Calculated properties

## α-cristobalite SiO$_{2}$(101) with 4.9 Q³ silanols/nm², I atom (bonded to B; one of 3 alike) of intact adsorbed BI3, coverage 0.61 × 10¹⁴ cm⁻²
HSE06 ΔSCF on r²SCAN+rVV10 geometries results
remark: its lab check passed, but had no case like this
core-level I 3d5/2 binding energy (from the vacuum level of the adsorbate-free surface, calibrated to one measured line): 625.59 eV